Compound & System & Theory & Remark & Result \\
\hline
amorphous In-Ga-Zn-O (In:Ga:Zn = 3:1:2) & O atom (bonded to 3 In and 1 Zn at 1.94 to 2.26 Å), no defects, quench #7 & r2SCAN with semicore states & such values missed their lab check; a learned potential made the glass & quadrupole coupling C_Q of ¹⁷O -2.27 MHz \\
the gas-phase reaction Cu(hfac)2(thf) → Cu(hfac)2 + THF & hfac: hexafluoroacetylacetonato, thf: tetrahydrofuran & r2SCAN-D4//PBE0-D3(BJ) & this method missed its lab check & bond dissociation enthalpy at 298 K 58.8 kJ/mol \\
aqueous reaction HF + H15FSi10 (SMILES F[Si]12[SiH2][SiH]3[SiH2][SiH]([SiH2][SiH]([SiH2]3)[SiH2]1)[SiH2]2) → H16F2Si10 (SMILES F[Si]1(F)[SiH2][SiH]2[SiH2][SiH]([SiH3])[SiH2][SiH]([SiH2]2)[SiH2]1) & 1 mol dm⁻³ in pure water, undissociated forms, no explicit solvent & ωB97M-V/C-PCM//B3LYP-D4 & checked against only a few measurements & Gibbs energy of reaction at 25 °C -88.0 kJ/mol \\
amorphous InGaZnO4 (cooled at 3 K/ps) & O atom (neighbours Ga at 1.88 Å (which has 4 O), Ga at 1.94 Å (4 O), Zn at 2.18 Å (4 O), In at 2.31 Å (5 O); 2.68 Å from the defect) at an O vacancy (charge +2; the missing O was bonded to 1 In, 2 Ga and 1 Zn; nearest metals In at 2.2 Å, Zn at 2.4 Å, Ga at 2.5 Å, Ga at 2.8 Å and In at 3.1 Å) & HSE06 ΔSCF on r2SCAN geometries & not checked against measurements; a learned potential made the glass; without the cell's charged background, about 0.2 eV higher per unit of positive charge & core-level O 1s binding-energy shift (relative to its element's mean in the defect-free film) 0.56 eV \\
reactant complex of the gas-phase ligand exchange CuCl + SiH3N(CH3)2 → Cu(N(CH3)2) + SiH3Cl & multiplicity = 1 & PBE0-D3(BJ)//ωB97X-D3(BJ) & not checked against measurements & enthalpy at 298 K relative to the separated reactants -155.2 kJ/mol \\
bare TiN(100) surface & bis(tert-butylimido)bis(dimethylamido)molybdenum adsorbed on a full inhibitor layer of acetylacetone (enol) (bound by Hacac → C5H7O2* + ½ H2; 3.4 per nm²), 1.78 nm² surface unit cell & transition-state theory on rev-vdW-DF2//r2SCAN+rVV10 & not checked against measurements; its electronic state is in doubt; with estimated vibrations & log10 of the rate constant of molecular desorption in s⁻¹ (150 °C) 12.9 \\
monoclinic (P21/c) Hf0.5Zr0.5O2 with Gd on 12.5% of the cation sites and Nb on 12.5% of the cation sites & stress-free, one quasi-random Hf12Zr12Gd4Nb4O64 cell & DFT-LDA & not checked against measurements & energy relative to the polar Pca21 phase -21.5 meV per formula unit \\
the aqueous oxidation of the Si-Si bond of SiH(OSiH3)(SiH3)-SiH3 (a cluster model of silicon's native oxide) by H2O2 & 3 further explicit waters, etchant at 1 mol/L, multistep oxidation & ωB97M-V/C-PCM//B3LYP-D4 & this method missed its lab check; the change with temperature is unreliable & log10 of the Eyring rate per bond in s⁻¹ (80 °C, 1 mol/L of etchant) -3.8 \\
Br loss from SiFClBr2⁺ to give SiFClBr⁺ in the gas phase & - & ωB97M-V//ωB97X-D3(BJ) & not checked against measurements & dissociation energy at 0 K 1.24 eV \\
lanthanum-doped wurtzite Zn0.67Mg0.33O (12.5% of the cation sites) with 6.25% compensating cation vacancies & fully relaxed, single Zn23Mg16La6O48 SQS & HSE & the same calculation in r2SCAN+rVV10 missed its lab check & optical permittivity perpendicular to c 3.41; optical permittivity along c 3.43 \\
solid Ir(C11H18P)(CO) (C11H18P has SMILES CCP(CC)CCc1cc[cH-]c1) & molecular crystal, space group Pna21, 4 formula units per primitive cell, hypothetical packing copied from the Rh analogue & rev-vdW-DF2 & this method missed its lab check on differences between like compounds; this functional's sublimation energies depend on the pseudopotentials & static sublimation energy (no vibrations) 120.5 kJ/mol; sublimation enthalpy at 298 K (estimated as the static energy minus 2RT) 115.5 kJ/mol; energy to separate the crystal into unrelaxed molecules 130.0 kJ/mol; energy change of a free molecule on relaxing from its shape in the crystal -9.5 kJ/mol \\
Si(100)-(2×1) with one NH2 and one H on each dimer (NH2 all on the same side of the row) and adsorbed PH3 & molecularly adsorbed at 0.85 per nm² & r2SCAN+rVV10 & - & net Bader charge on the adsorbate 0.01 e; vacuum level shift on adsorption -0.12 eV \\
P42/mnm SnO2 with [Mo_Sn] = 1.7×10²¹ cm⁻³ (6.25% of Sn sites) & neutral dopants arranged periodically, fixed undoped r2SCAN cell, without spin-orbit interaction & TASK on r2SCAN geometries & not checked against measurements & shift of the valence band edge on doping (aligned at the host's cores) 0.001 eV; spectral weight kept by the valence band edge 100 %; share of the valence band edge on Mo 0.0 %; spin splitting of the valence band edge (minority minus majority) -0.004 eV; shift of the conduction band edge on doping (aligned at the host's cores) 0.219 eV; spectral weight kept by the conduction band edge 94 % \\
gas-phase reaction GaF3 + H2S → GaF2(SH) + HF & - & transition-state theory on PBE0-D3(BJ) & not checked against measurements; the saddle lies below the separated products; the reactants first form a complex; the barrier from the reactants' complex may be much higher; at the collision or kT/h limit & log10 of the rate per molecule in s⁻¹ under 100 Pa of the co-reactant (200 °C) 6.9 \\
NiSi(010) (clean surface, Pnma indexing, b = shortest axis) & Br atom (bonded to Si of the surface) of reacted SiBr4 (split into Br3Si (on Ni and Si) and Br (on Si)), surface coverage 0.89 nm⁻² & RPBE ΔSCF on r2SCAN+rVV10 geometries & not checked against measurements; the thin slab distorts; the surface is metastable, as it has a lower form; other products may be lower & core-level Br 3d5/2 binding-energy shift (relative to Br bonded to Si in gaseous SiBr4, after adding the adsorbate-free surface's work function) -3.04 eV \\
amorphous In-Ga-Zn-O (In:Ga:Zn = 1:1:4) & Zn atom (bonded to 5 O; 3.52 Å from the defect) at an O vacancy holding one H (charge +1; as H on metal; the missing O was bonded to 1 In, 1 Ga and 1 Zn; nearest metals In at 1.8 Å, Zn at 2.5 Å, Ga at 2.6 Å, In at 3.2 Å and Zn at 3.4 Å) & HSE06 on r2SCAN geometries & such values missed their lab check; a learned potential made the glass; the sign means little, as η is near 1 & quadrupole coupling C_Q of ⁶⁷Zn 23.0 MHz \\